DFT results

Compound  Space group  Functional  Maximum on-site magnetic moment [Bohr magnetons]  Js [T]  E(lowest non-FM order) − E(FM) [meV per magnetic atom]
Rb8EuTe5  I-4, No. 82  GGA-PBE  6.92  0.11  0.0